First-principles data

PET-OMat-S (machine-learned potential) gives BaPbSn2O6 (P4/mmm) (P4/mmm-type order, 33% pairs of dissimilar atoms) a volume per atom of 14.4 Å^3/atom.